Computed values

Task: estimate the r2SCAN result for Tl2Nb2O7 (space group Ima2).
Answer: heat of formation -2.15 eV atom⁻¹

Task: estimate the r2SCAN result for NaCu2 (space group Fd-3m).
Answer: heat of formation 0.13 eV atom⁻¹